When Mo4S3SeTe4 (P3m1, No. 156) is calculated with rev-vdW-DF2, the cell volume per atom is 21.6 Å³/atom. We ran rev-vdW-DF2 on Ta2WMoSe8 (P-6m2, No. 187) and found that its cell volume per atom is 21.3 Å³/atom. When CaPdBN (P4/nmm) (+2% biaxial strain in the (110) plane) is calculated with GGA-PBEsol, the cell volume per atom is 13.6 Å³/atom. When CuAg3Au3In5 (P3m1, No. 156) is calculated with PET-OMat-S (machine-learned potential), the cell volume per atom is 22.6 Å³/atom.